Simulation summary

Mg<sub>2</sub>ScCr<sub>3</sub>S<sub>8</sub> (R-3m); r2SCAN; K/μ 2.56; speed of sound (longitudinal) 6.42 km s⁻¹; transverse speed of sound 3.26 km s⁻¹; mean acoustic wave velocity 3.65 km s⁻¹; θ<sub>Debye</sub> 404 K; minimum lattice thermal conductivity 0.99 W/mK
wurtzite CdTe (P6<sub>3</sub>mc); r2SCAN+rVV10; K/μ 3.24; speed of sound (longitudinal) 3.22 km s⁻¹; transverse speed of sound 1.51 km s⁻¹; mean acoustic wave velocity 1.70 km s⁻¹; θ<sub>Debye</sub> 155 K; minimum lattice thermal conductivity 0.33 W/mK [observed: CdTe (F-43m): Debye temperature = 162 K; CdTe (zincblende, F-43m): longitudinal speed of sound = 3.4 km/s (300 K), transverse speed of sound = 1.7 km/s (300 K)]
V4AuZnC2 (P-6m2); r2SCAN (remark: metallic, and in good metals electrons carry most of the heat); K/μ 1.78; speed of sound (longitudinal) 6.24 km s⁻¹; transverse speed of sound 3.54 km s⁻¹; mean acoustic wave velocity 3.93 km s⁻¹; θ<sub>Debye</sub> 510 K; minimum lattice thermal conductivity 1.4 W/mK
LaCu<sub>2</sub>Zn<sub>5</sub> (Immm); r2SCAN (remark: metallic, and in good metals electrons carry most of the heat); K/μ 3.14; speed of sound (longitudinal) 4.09 km s⁻¹; transverse speed of sound 1.93 km s⁻¹; mean acoustic wave velocity 2.17 km s⁻¹; θ<sub>Debye</sub> 253 K; minimum lattice thermal conductivity 0.67 W/mK
LuOI (P4/nmm); r2SCAN+rVV10; K/μ 1.50; speed of sound (longitudinal) 3.10 km s⁻¹; transverse speed of sound 1.84 km s⁻¹; mean acoustic wave velocity 2.04 km s⁻¹; θ<sub>Debye</sub> 215 K; minimum lattice thermal conductivity 0.47 W/mK
BiCuS (P1); r2SCAN; K/μ 3.05; speed of sound (longitudinal) 2.75 km s⁻¹; transverse speed of sound 1.31 km s⁻¹; mean acoustic wave velocity 1.48 km s⁻¹; θ<sub>Debye</sub> 152 K; minimum lattice thermal conductivity 0.36 W/mK
VRh<sub>4</sub>Zn<sub>3</sub> (R-3m); r2SCAN (remark: metallic, and in good metals electrons carry most of the heat); K/μ 2.56; speed of sound (longitudinal) 5.60 km s⁻¹; transverse speed of sound 2.84 km s⁻¹; mean acoustic wave velocity 3.18 km s⁻¹; θ<sub>Debye</sub> 400 K; minimum lattice thermal conductivity 1.1 W/mK
CaGa2P2 (P63/mmc); r2SCAN; K/μ 1.33; speed of sound (longitudinal) 6.11 km s⁻¹; transverse speed of sound 3.75 km s⁻¹; mean acoustic wave velocity 4.13 km s⁻¹; θ<sub>Debye</sub> 447 K; minimum lattice thermal conductivity 1.0 W/mK